First-principles data

underdense amorphous InGaZnO4 of density 4.75 g/cm³, O atom (bonded to 1 In and 2 Ga; 3.64 Å from the defect) at interstitial H (charge +1; as a hydroxyl; nearest metals Ga at 2.5 Å, Ga at 2.5 Å, Zn at 2.6 Å, In at 2.9 Å and In at 3.2 Å); DFT-r2SCAN (remark: not checked against measurements; a learned potential made the glass; the structure isn't a minimum in HSE06; without the cell's charged background, about 0.2 eV higher per unit of positive charge; with the core hole its sign may differ); ΔE_B(O 1s, initial state) with respect to the pristine-film O average: 0.29 eV; initial-state O 1s core-level binding energy shift relative to the same atom in the defect-free structure: 0.15 eV
amorphous oxide with a metal composition of In:Ga:Zn = 2:1:1, O atom (bonded to 1 In, 2 Ga and 1 Zn; 3.51 Å from the defect) at interstitial H (charge +1; as a hydroxyl; nearest metals In at 2.6 Å, In at 2.7 Å, In at 2.7 Å, Zn at 2.8 Å and Ga at 3.2 Å); DFT-r2SCAN (remark: not checked against measurements; a learned potential made the glass; without the cell's charged background, about 0.2 eV higher per unit of positive charge; with the core hole its sign may differ); ΔE_B(O 1s, initial state) with respect to the pristine-film O average: 0.52 eV; initial-state O 1s core-level binding energy shift relative to the same atom in the defect-free structure: 0.12 eV